Calculated properties

* Ta3MoN2 in P3m1, trigonal, (0001)-plane biaxial strain: +3%: HSE mean density of states in a window of roughly ±0.2 eV centred on E_F 0.421 states/eV per atom, ΔE vs. the undeformed cell 25.89 meV per atom, ⟨σ_∥⟩ (tension positive) 10.96 GPa
* niobium subcarbide (Nb2C) in P-3m1, trigonal, (11-20)-plane biaxial strain: +1%: HSE mean density of states in a window of roughly ±0.2 eV centred on E_F 0.219 states/eV per atom, avg. Fermi velocity v_F 3.573 10⁵ m/s, ΔE vs. the undeformed cell 3.772 meV per atom, ⟨σ_∥⟩ (tension positive) 4.536 GPa
* Al4NP2Sb in Amm2, +4.5% shear strain between [010] and [001]: BEEF-vdW mean density of states in a window of roughly ±0.2 eV centred on E_F 0.154 states/eV per atom, ΔE vs. the undeformed cell 7.195 meV per atom, shearing stress (τ) 2.533 GPa
* infinite-layer SrCuO2 in P4/mmm, -3.6% biaxial strain in the (100) plane, other dimensions held: vdW-DF mean density of states in a window of roughly ±0.2 eV centred on E_F 0.194 states/eV per atom, avg. Fermi velocity v_F 6.332 10⁵ m/s, ΔE vs. the undeformed cell 28.99 meV per atom, ⟨σ_∥⟩ (tension positive) -9.894 GPa
* Co4AgRu5 in P4/mmm, tetragonal, +2% [100] uniaxial strain, lateral dimensions fixed: HSE mean density of states in a window of roughly ±0.2 eV centred on E_F 0.420 states/eV per atom, spin polarisation near the Fermi level -15.00 %, largest on-site spin moment 2.210 μB
* PtPd8 in I4/mmm, tetragonal: LDA mean density of states in a window of roughly ±0.2 eV centred on E_F 2.152 states/eV per atom
* HfTa2S2Se4 in P3m1, trigonal, (0001)-plane biaxial strain: +1.5%: HSE06+D3(BJ) mean density of states in a window of roughly ±0.2 eV centred on E_F 0.397 states/eV per atom
* Ge3SnC6 in R3m: r2SCAN+rVV10 mean density of states in a window of roughly ±0.2 eV centred on E_F 0.119 states/eV per atom
* TaWCr2C4 in C2/m: r²SCAN mean density of states in a window of roughly ±0.2 eV centred on E_F 0.361 states/eV per atom, spin polarisation near the Fermi level 11.78 %, largest on-site spin moment 2.292 μB
* Fe3CoPd2 in C2/m, monoclinic: r²SCAN mean density of states in a window of roughly ±0.2 eV centred on E_F 0.762 states/eV per atom, spin polarisation near the Fermi level -70.52 %, arithmetic mean of the Voigt and Reuss shear moduli 47.80 GPa, isotropic Young's modulus in the Voigt–Reuss–Hill (VRH) scheme 131.4 GPa, largest on-site spin moment 3.266 μB, Poisson's ratio (Voigt–Reuss–Hill average) 0.375
* CrMoCN in P3m1, trigonal, (0001) biaxial strain, ε_∥ = +2%, ε_⊥ = 0: GGA-PBEsol mean density of states in a window of roughly ±0.2 eV centred on E_F 0.518 states/eV per atom, avg. Fermi velocity v_F 3.922 10⁵ m/s, ΔE vs. the undeformed cell 17.47 meV per atom, ⟨σ_∥⟩ (tension positive) 15.00 GPa
* Ru2AgCu3 in Amm2, orthorhombic, -1.5% [001] uniaxial strain: HISS mean density of states in a window of roughly ±0.2 eV centred on E_F 0.498 states/eV per atom, ΔE vs. the undeformed cell 1.513 meV per atom, tension-positive uniaxial stress -2.462 GPa
* Pt2Pd3 in I4/mmm, tetragonal: r²SCAN mean density of states in a window of roughly ±0.2 eV centred on E_F 1.886 states/eV per atom, arithmetic mean of the Voigt and Reuss shear moduli 51.74 GPa, isotropic Young's modulus in the Voigt–Reuss–Hill (VRH) scheme 143.9 GPa, C11 309.4 GPa, C12 159.4 GPa, C13 196.4 GPa
* Cu2CdPbS3Te in Cm, monoclinic: r²SCAN mean density of states in a window of roughly ±0.2 eV centred on E_F 0.252 states/eV per atom, arithmetic mean of the Voigt and Reuss shear moduli 18.89 GPa, isotropic Young's modulus in the Voigt–Reuss–Hill (VRH) scheme 51.19 GPa, Poisson's ratio (Voigt–Reuss–Hill average) 0.355, polycrystalline longitudinal sound velocity 3.814 km/s, aggregate shear-wave velocity V_S 1.810 km/s
* Sc3Ag2Hg in P4/mmm: GGA-PBEsol mean density of states in a window of roughly ±0.2 eV centred on E_F 0.863 states/eV per atom
* BaAg2AlTe4 in I-42m, tetragonal, fixed BaAg2AlSe4 cell: vdW-DF-cx mean density of states in a window of roughly ±0.2 eV centred on E_F 0.327 states/eV per atom
* Mn2Mo3Pt2Ni3 in P4/mmm, tetragonal, (110) biaxial strain, ε_∥ = +2%, ε_⊥ = 0: r²SCAN (remark: doubtful: the cells may be in different spin or electronic states, so their differences needn't come from the stated change) mean density of states in a window of roughly ±0.2 eV centred on E_F 0.693 states/eV per atom, spin polarisation near the Fermi level -4.55 %
* EuPd2Si2 in P4/nmm, tetragonal: GGA-PBEsol mean density of states in a window of roughly ±0.2 eV centred on E_F 1.358 states/eV per atom, spin polarisation near the Fermi level 67.05 %, largest on-site spin moment 6.655 μB
* Ca2Ni3CuGaSi in P3m1, trigonal: SOGGA mean density of states in a window of roughly ±0.2 eV centred on E_F 0.515 states/eV per atom
* Co2BiO6 in P-31m, trigonal: r2SCAN+rVV10 mean density of states in a window of roughly ±0.2 eV centred on E_F 0.533 states/eV per atom, spin polarisation near the Fermi level -73.16 %, largest on-site spin moment 0.444 μB
* Ru3Cu4Co in Amm2: GGA-PBEsol (remark: doubtful: it relaxed to a cell whose proportions differ from the given one's by over 8%) mean density of states in a window of roughly ±0.2 eV centred on E_F 1.022 states/eV per atom
* Hf2TaS5Te in P3m1, trigonal, (0001)-plane biaxial strain: +1.6%: rVV10 mean density of states in a window of roughly ±0.2 eV centred on E_F 0.416 states/eV per atom, ⟨σ_∥⟩ (tension positive) 2.189 GPa
* NbTa4Mo in C2/m: HSE mean density of states in a window of roughly ±0.2 eV centred on E_F 0.819 states/eV per atom
* EuAgSeF in P4/nmm: r²SCAN (remark: doubtful: the average over energy may be far from the value at the Fermi level itself, and can even change the other way) mean density of states in a window of roughly ±0.2 eV centred on E_F 2.018 states/eV per atom